First-principles data

CeGdGa₂I₂ (P3m1, #156)
functional: r2SCAN+rVV10
states at the Fermi level per eV per atom of its element (Ce 5d): 0.13
states at the Fermi level per eV per atom of its element (Ce 4f): 0.053
states at the Fermi level per eV per atom of its element (Gd 5d): 0.15
states at the Fermi level per eV per atom of its element (Gd 4f): 0.006
states at the Fermi level per eV per atom of its element (Ga 4s): 0.001
states at the Fermi level per eV per atom of its element (Ga 4p): 0.031

TiWC2 (R-3m)
functional: r²SCAN
states at the Fermi level per eV per atom of its element (Ti 3d): 0.34
states at the Fermi level per eV per atom of its element (W 5d): 0.50
states at the Fermi level per eV per atom of its element (C 2p): 0.13